{"compound": "(001) face of silicon (2×1 structure, rest of the surface covered with H)", "system": "gain peak (mostly the Sb-H stretch of SbH2 bonded to Ge) in the infrared difference spectrum (after less before, reacting groups only, field normal to the surface, 20 cm-1 line width) of the step SbH3(g) → SbH2* + H* (at the two atoms of one dimer (bare Ge and bare Ge)), lateral cell size 2.4 nm²", "method": "r2SCAN+rVV10", "remark": "not checked against measurements; this method's intensities are noisy on Si and Ge, and weak ones by twofold or more; the product may have lower forms", "infrared intensity gained (per cell, as that of one line of the same height) [km/mol]": 11}
{"compound": "amorphous SiO2 with 4.1 OH per nm²", "system": "gain peak (mostly the O-H stretch of hydrogen-bonded OH bonded to Si; the lower in wavenumber of 2 such) in the infrared difference spectrum (after less before, reacting groups only, field normal to the surface, 20 cm-1 line width) of the step O-H* + SiMe3(NMe2) → O-SiMe2(NMe2)* + CH4, 1.5 nm² cell", "method": "r2SCAN+rVV10", "remark": "not checked against measurements; one small patch, and a learned potential made the glass; noisy force constants; the product may have lower forms", "infrared intensity gained (per cell, as that of one line of the same height) [km/mol]": 280}
{"compound": "β-Si3N4(0001) functionalized with NH2 at 6.0/nm² and NH at 6.0/nm²", "system": "gain peak (mostly the scissor of NH2 bonded to Hf and Si; the lower in wavenumber of 2 such) in the infrared difference spectrum (after less before, reacting groups only, field normal to the surface, 20 cm-1 line width) of the step N-H* + Hf(OMe)4 → N-Hf(OMe)3* + MeOH, lateral cell size 1.5 nm²", "method": "r2SCAN+rVV10", "remark": "not checked against measurements; the product may have lower forms", "infrared intensity gained (per cell, as that of one line of the same height) [km/mol]": 26}
{"compound": "clean AlAs(110)", "system": "gain peak (mostly the antisymmetric deformation of CH3 bonded to C) in the infrared difference spectrum (after less before, reacting groups only, field normal to the surface, 20 cm-1 line width) of the step AsH2C(CH3)3(g) → AsHC(CH3)3* + H* (at two bonded surface atoms (bare Al and bare As)), lateral cell size 1.4 nm²", "method": "r2SCAN+rVV10", "remark": "not checked against measurements; the product may have lower forms", "infrared intensity gained (per cell, as that of one line of the same height) [km/mol]": 4.0}
{"compound": "(-111)-oriented monoclinic HfO2 with a bare surface", "system": "gain peak (mostly the symmetric C-H stretch of CH3 bonded to N) in the infrared difference spectrum (after less before, reacting groups only, field normal to the surface, 20 cm-1 line width) of the step SiMe3(NMe2) → SiMe3* + NMe2*, lateral cell size 1.3 nm²", "method": "r2SCAN+rVV10", "remark": "not checked against measurements; the product may have lower forms", "infrared intensity gained (per cell, as that of one line of the same height) [km/mol]": 13}